Within r2SCAN+rVV10, a top Ga atom (originally bonded to 3 N and 2 Cl) carrying 1 HCOO (the surface has 1 Cl fewer) on GaN(0001) with 75 % Cl coverage relative to top-layer Ga (surface area of 1.05 nm² per cell) (remark: the polar slab has an unscreened field) is found to have a Bader charge q of the gallium atom of 1.75 e, a sum of the Bader charges of the ligands of -0.67 e, a Δz(Ga), outward positive of -0.17 angstrom, a length of the shortest bond between Ga and a surface atom of 1.92 angstrom and a number of unbroken bonds between the Ga atom and the surface of 3.

Within r2SCAN+rVV10, the added Ga atom (originally bonded to 6 F) carrying 1 HCOO (the surface has 1 F fewer) on GaF3(01-12) with one added GaF3 unit (2.01 nm² cell) (remark: a state may be metastable) is found to have a Bader charge q of the gallium atom of 2.17 e, a sum of the Bader charges of the ligands of -0.61 e, a Δz(Ga), outward positive of 0.37 angstrom, a length of the shortest bond between Ga and a surface atom of 1.87 angstrom and a number of unbroken bonds between the Ga atom and the surface of 3.